P21/c monoclinic phase of Hf0.5Zr0.5O2 with Co dopants at 6.25% of cation sites and charge-neutralizing O vacancies at 3.12% of sites, cell and ions relaxed to zero stress, single Hf15Zr15Co2O62 SQS cell
functional: r2SCAN+rVV10
ECN(Co): 5.5
average bond length lav of Co: 2.111 Å
ECN(Hf): 6.6
average bond length lav of Hf: 2.121 Å
ECN(Zr): 6.5
average bond length lav of Zr: 2.131 Å